At the HSE06+D3 level, a 2D sheet of trigonal hafnium tungstate [P-3m1, #164] (1L) shows a mean distance to the nearest neighbour of 1.788 Å, a height between the outermost atoms of 6.954 Å and a lattice constant a of 5.864 Å.
According to DFT-r2SCAN, a (100)-oriented tetragonal intermetallic CoNi2Zn surface [I4/mmm, #139] (5.3 Å thick) has a mean distance to the nearest neighbour of 2.455 Å, a distance between the film's outermost nuclei of 3.878 Å and a shortest distance between two atoms of 2.422 Å.
According to DFT-r2SCAN, a (110)-oriented tetragonal intermetallic Zr2Ta2Rh surface [I4/mmm, #139] (4.7 Å thick) has a mean distance to the nearest neighbour of 2.608 Å, a distance between the film's outermost nuclei of 2.398 Å and a shortest distance between two atoms of 2.553 Å.
According to r²SCAN+D3(BJ), a sheet of W2STe3 [Pm] (2 layers) has a mean distance to the nearest neighbour of 2.609 Å, a height between the outermost atoms of 11.07 Å and a mean spacing of the layers of 7.043 Å.
At the DFT-r2SCAN level, a (110)-oriented tetragonal intermetallic MoPt4 surface [I4/mmm, #139] (7.7 Å thick) shows a mean distance to the nearest neighbour of 2.663 Å, a distance between the film's outermost nuclei of 5.711 Å and a shortest distance between two atoms of 2.580 Å.
According to DFT-r2SCAN, a (100) slab of tetragonal BaFeP (barium iron phosphide) [P4/nmm, #129] (9.5 Å thick) has a mean distance to the nearest neighbour of 2.472 Å, a distance between the film's outermost nuclei of 8.529 Å and a shortest distance between two atoms of 2.140 Å.
At the DFT-HSE06 level, a (010) slab of monoclinic YInSe3 (yttrium indium selenide) [P21/m, #11] (6.2 Å thick) shows a mean distance to the nearest neighbour of 2.616 Å, a distance between the film's outermost nuclei of 4.733 Å and a shortest distance between two atoms of 2.445 Å.
According to DFT-r2SCAN, a (100)-oriented tetragonal intermetallic YTiNbIr2 surface [I-4m2, #119] (8.6 Å thick) has a mean distance to the nearest neighbour of 2.580 Å, a distance between the film's outermost nuclei of 6.549 Å and a shortest distance between two atoms of 2.370 Å.
According to DFT-r2SCAN, a (101)-oriented tetragonal intermetallic W2Mo surface [I4/mmm, #139] (11.9 Å thick) has a mean distance to the nearest neighbour of 2.658 Å, a distance between the film's outermost nuclei of 10.56 Å and a shortest distance between two atoms of 2.585 Å.
According to DFT-r2SCAN, the (11-20) surface of LiBaP [P-6m2] (13.1 Å film) has a mean distance to the nearest neighbour of 2.688 Å, a distance between the film's outermost nuclei of 11.26 Å and a shortest distance between two atoms of 2.352 Å.
According to DFT-PBEsol, a thin film exposing the (001) face of intermetallic Co5Ni2 (~11 Å thick ({210} of the parent cubic lattice), outermost Co replaced by Fe) has a mean distance to the nearest neighbour of 2.392 Å, a height between the outermost atoms of 9.819 Å and a distance from a replaced site to the nearest atom of the rest of the film of 2.338 Å.
According to r²SCAN+D3(BJ), a 2D sheet of rhombohedral BiSbTe3 [R3m, #160] (3-layer-thick film) has a mean distance to the nearest neighbour of 3.057 Å, a height between the outermost atoms of 28.29 Å and a mean spacing of the layers of 10.42 Å.
According to DFT-r2SCAN, a (110)-oriented cubic intermetallic LaAgZn2 surface [Fm-3m, #225] (4.8 Å thick) has a mean distance to the nearest neighbour of 2.818 Å, a distance between the film's outermost nuclei of 2.783 Å and a shortest distance between two atoms of 2.734 Å.
At the DFT-PBEsol level, the (110) surface of Co [Fm-3m] (8.6 Å film) shows a mean distance to the nearest neighbour of 2.356 Å, a distance between the film's outermost nuclei of 7.115 Å and a shortest distance between two atoms of 2.326 Å.
According to DFT-HSE06, a (010) slab of monoclinic Ba2Y2O5 (barium yttrium oxide) [C2/m, #12] (8.5 Å thick) has a mean distance to the nearest neighbour of 2.287 Å, a distance between the film's outermost nuclei of 6.680 Å and a shortest distance between two atoms of 2.144 Å.
At the DFT-PBEsol level, a (001)-oriented monoclinic intermetallic Au2Ga5 surface [C2/c, #15] (7.4 Å thick) shows a mean distance to the nearest neighbour of 2.573 Å, a distance between the film's outermost nuclei of 5.578 Å and a shortest distance between two atoms of 2.524 Å.